With r²SCAN+D3(BJ), we obtain for the neutral Li vacancy (V_Li) (site 1 of 3) in Li5Tl2 (No. 166) (28-atom cell) a density of states N(E) averaged over approximately EF ± 0.4 eV of 0.337 states/eV per atom.
With DFT-PBEsol, we obtain for an Al substitutional on Co (Al_Co) in ZrCo2Zn (No. 225) (1 in 16) a density of states N(E) averaged over approximately EF ± 0.4 eV of 0.609 states/eV per atom.
Calculations on CuAgCl8 (No. 5) with vdW-DF-cx yield a density of states N(E) averaged over approximately EF ± 0.4 eV of 0.427 states/eV per atom.
Calculations on a neutral Sb vacancy in Ti4SbN2S (P-6m2) (32-atom cell) with r²SCAN+SOC (remark: doubtful: the average over energy may be far from the value at the Fermi level itself, and can even change the other way) yield a density of states N(E) averaged over approximately EF ± 0.4 eV of 0.530 states/eV per atom.
With DFT-r2SCAN, we obtain for a neutral Pt-on-Rh antisite (Pt_Rh) (4-fold site) in La2Rh3PtP4 (No. 21) (30-atom cell) a density of states N(E) averaged over approximately EF ± 0.4 eV of 0.424 states/eV per atom.
Calculations on a Cd substitutional on Zn (Cd_Zn) in Hf4ZnGaN2 (No. 187) (1 in 4) with DFT-PBEsol yield a density of states N(E) averaged over approximately EF ± 0.4 eV of 0.323 states/eV per atom.
Calculations on a neutral Sr-on-Bi antisite (Sr_Bi) in Sr2Sc2Bi2S (No. 139) (35-atom cell) with r²SCAN+SOC yield a density of states N(E) averaged over approximately EF ± 0.4 eV of 0.929 states/eV per atom.
Calculations on the neutral Y vacancy (V_Y) (14-fold site) in Y3Sb (No. 1) (32-atom cell) with DFT-PBEsol yield a density of states N(E) averaged over approximately EF ± 0.4 eV of 1.366 states/eV per atom.
Calculations on a neutral Pt vacancy (next to 4 Mg and 8 Pt) in MgPt6Al (P4/mmm) (32-atom cell) with r²SCAN+SOC yield a density of states N(E) averaged over approximately EF ± 0.4 eV of 0.683 states/eV per atom.
With v2-sregTM, we obtain for neutral He in an interstitial position (He_i) in Mg4Zn3 (No. 191) (42-atom cell) a density of states N(E) averaged over approximately EF ± 0.4 eV of 0.312 states/eV per atom.
Calculations on a neutral Zr-on-Bi antisite (Zr_Bi) in Zr6FeBi2 (No. 157) (27-atom cell) with BEEF-vdW yield a density of states N(E) averaged over approximately EF ± 0.4 eV of 1.073 states/eV per atom.
With DFT-HSE06, we obtain for a Sb substitutional on Cu (Sb_Cu) in T′-La2CuO4 (1 in 5) (remark: doubtful: the average over energy may be far from the value at the Fermi level itself, and can even change the other way) a density of states N(E) averaged over approximately EF ± 0.4 eV of 0.081 states/eV per atom.